Simulation summary

compound & symmetry & system & method & static ε$_r$ \\
\hline
Ba$_2$OTe & P4/nmm & +4.5% shear, axes [001] and [100] & PBEsol & 17.2 \\